Computed values

## HfGeSi (#43), pressurized to 1.5 GPa
DFT-PBEsol results
average DOS within approximately ±0.2 eV of the Fermi level: 0.324 states/eV per atom

## VTaSi2 (Pmmm), at 10 GPa
revPBE results
average DOS within approximately ±0.2 eV of the Fermi level: 0.566 states/eV per atom

## TiNbGe2Si2 (C2)
DFT (LDA) results
average DOS within approximately ±0.2 eV of the Fermi level: 0.284 states/eV per atom

## VNbS₄, 2D slab, uniaxial strain ε_xx = +1%, x ∥ shortest lattice vector
DFT (LDA) results
average DOS within approximately ±0.2 eV of the Fermi level: 0.916 states/eV per atom
maximum site-projected spin moment: 0.000 Bohr magnetons